[r²SCAN] Heusler LiNi2Ge, V_Ge^× center, 32-atom simulation cell: mean outward relaxation of the nearest neighbours around the defect = -0.017 angstrom, maximum host-atom displacement = 0.017 angstrom
[r²SCAN] Hf2TiNi4Ge4 (Immm), Ti_Ni^× center, 33-atom simulation cell: mean outward relaxation of the nearest neighbours around the defect = 0.050 angstrom, maximum host-atom displacement = 0.183 angstrom
[r²SCAN] K3Mn2O8 (R-3m), V_K^× center (6-fold site), 26-atom simulation cell: mean outward relaxation of the nearest neighbours around the defect = 0.028 angstrom, maximum host-atom displacement = 0.086 angstrom
[r²SCAN] ZrTi4NbN6 (P2/m), V_N^× center (site 2 of 4), 24-atom simulation cell: mean outward relaxation of the nearest neighbours around the defect = -0.001 angstrom, maximum host-atom displacement = 0.026 angstrom
[r²SCAN+D3(BJ)] TiPt4S10 (P-3m1), V_S^× center (site 1 of 5), 45-atom simulation cell: mean outward relaxation of the nearest neighbours around the defect = 0.345 angstrom, maximum host-atom displacement = 0.371 angstrom
[r²SCAN] TaRu5Al4 (P4/mmm), Al_Ta^× center, 40-atom simulation cell: mean outward relaxation of the nearest neighbours around the defect = -0.011 angstrom, maximum host-atom displacement = 0.064 angstrom
[r²SCAN] Ti5AlSb2 (C2/c), Ti_Al^× center, 32-atom simulation cell: mean outward relaxation of the nearest neighbours around the defect = -0.019 angstrom, maximum host-atom displacement = 0.038 angstrom
[r²SCAN] Ag15In4Sb (P4/mmm), V_Ag^× center (site 4 of 6), 40-atom simulation cell: mean outward relaxation of the nearest neighbours around the defect = -0.019 angstrom, maximum host-atom displacement = 0.046 angstrom
[GGA-PBEsol] Na2UF6 (P-3), V_F^× center (12-fold site), 36-atom simulation cell: mean outward relaxation of the nearest neighbours around the defect = -0.145 angstrom, maximum host-atom displacement = 0.756 angstrom
[r²SCAN] SrYAgSe3 (C2/m), Se_Ag^× center, 36-atom simulation cell: mean outward relaxation of the nearest neighbours around the defect = 0.196 angstrom, maximum host-atom displacement = 1.120 angstrom
[r²SCAN] Hf2Ti2GeSi7 (C2), V_Si^× center (next to 3 Hf, 5 Si and 2 Ti), 24-atom simulation cell: mean outward relaxation of the nearest neighbours around the defect = -0.009 angstrom, maximum host-atom displacement = 0.072 angstrom
[GGA-PBEsol] MnFeGe (P-62m), V_Ge^× center (next to 6 Fe and 3 Mn), 27-atom simulation cell: mean outward relaxation of the nearest neighbours around the defect = -0.202 angstrom, maximum host-atom displacement = 0.816 angstrom
[r²SCAN] In4AlN5 (Cm), neutral N vacancy (site 5 of 5), 30-atom cell (remark: doubtful: the result may have an error that comes from the set-up or the analysis): mean outward relaxation of the nearest neighbours around the defect = 0.258 angstrom
[r²SCAN] LaSnSe (P4/nmm), Sn_La^× center, 24-atom simulation cell: mean outward relaxation of the nearest neighbours around the defect = 0.014 angstrom, maximum host-atom displacement = 0.036 angstrom
[r²SCAN] Ga3Al2BAs6 (P3m1), B_Ga^× center (site 1 of 3), 48-atom simulation cell: mean outward relaxation of the nearest neighbours around the defect = -0.245 angstrom, maximum host-atom displacement = 0.296 angstrom
[r²SCAN] Cd4SSe3 (Pm), Se_Cd^× center (site 5 of 8), 32-atom simulation cell: mean outward relaxation of the nearest neighbours around the defect = 0.049 angstrom, maximum host-atom displacement = 0.167 angstrom
[r²SCAN] spinel CdIn2Se4, In_Cd^× center, 28-atom simulation cell: mean outward relaxation of the nearest neighbours around the defect = -0.013 angstrom, maximum host-atom displacement = 0.040 angstrom
[r²SCAN+D3(BJ)] Mo4S7Se (P3m1), V_S^× center (site 5 of 7), 36-atom simulation cell: mean outward relaxation of the nearest neighbours around the defect = -0.007 angstrom, maximum host-atom displacement = 0.080 angstrom
[r²SCAN] Rb2KPdF6 (I4/m), V_Rb^× center, 30-atom simulation cell: mean outward relaxation of the nearest neighbours around the defect = 0.089 angstrom, maximum host-atom displacement = 0.282 angstrom
[GGA-PBEsol] Pb2AlTaO6 (R-3), V_Al^× center, 40-atom simulation cell: mean outward relaxation of the nearest neighbours around the defect = 0.108 angstrom, maximum host-atom displacement = 0.637 angstrom
[r²SCAN] Pd5Sn7 (I4mm), V_Pd^× center (10-fold site), 36-atom simulation cell: mean outward relaxation of the nearest neighbours around the defect = -0.070 angstrom, maximum host-atom displacement = 0.139 angstrom
[r²SCAN] TiNb2 (I4/mmm), V_Ti^× center, 27-atom simulation cell (remark: doubtful: the result may have an error that comes from the set-up or the analysis): mean outward relaxation of the nearest neighbours around the defect = -0.070 angstrom
[r²SCAN] Y3Fe4Ga4 (I-42m), V_Ga^× center, 33-atom simulation cell: mean outward relaxation of the nearest neighbours around the defect = 0.056 angstrom, maximum host-atom displacement = 0.645 angstrom
[GGA-PBEsol] Ba2AgZn3 (Fmmm), V_Ba^× center (next to 2 Ag and 10 Zn), 24-atom simulation cell: mean outward relaxation of the nearest neighbours around the defect = -0.100 angstrom, maximum host-atom displacement = 0.745 angstrom
[r²SCAN] Ir5Co7 (Pmm2), V_Co^× center (site 4 of 7), 48-atom simulation cell: mean outward relaxation of the nearest neighbours around the defect = -0.026 angstrom, maximum host-atom displacement = 0.115 angstrom
[r²SCAN] CaLa3Pt2 (Pmc21), Ca_Pt^× center (next to 2 Ca and 5 La), 24-atom simulation cell: mean outward relaxation of the nearest neighbours around the defect = 0.238 angstrom, maximum host-atom displacement = 0.758 angstrom
[r²SCAN] Fe8Pt3Ni (Pmmm), V_Ni^× center, 48-atom simulation cell: mean outward relaxation of the nearest neighbours around the defect = -0.016 angstrom, maximum host-atom displacement = 0.092 angstrom
[r²SCAN] Ba8RhAu2Cu (P2/m), V_Ba^× center (next to 2 Au and 1 Rh), 24-atom simulation cell: mean outward relaxation of the nearest neighbours around the defect = 0.127 angstrom, maximum host-atom displacement = 0.396 angstrom
[r²SCAN] InAlSb2 (R3m), V_In^× center (site 2 of 2), 32-atom simulation cell: mean outward relaxation of the nearest neighbours around the defect = -0.354 angstrom, maximum host-atom displacement = 0.383 angstrom
[r²SCAN] Ti3WAl2C2 (P3m1), neutral W-on-Al antisite (next to 6 Al and 6 Ti), 32-atom cell: mean outward relaxation of the nearest neighbours around the defect = -0.010 angstrom, maximum host-atom displacement = 0.030 angstrom
[r²SCAN] Mg9In4 (I4/m), V_In^× center, 39-atom simulation cell: mean outward relaxation of the nearest neighbours around the defect = -0.029 angstrom, maximum host-atom displacement = 0.100 angstrom
[GGA-PBEsol] Ti5Co4Pd (P4/mmm), neutral Co vacancy (site 1 of 2), 40-atom cell: mean outward relaxation of the nearest neighbours around the defect = -0.067 angstrom, maximum host-atom displacement = 0.193 angstrom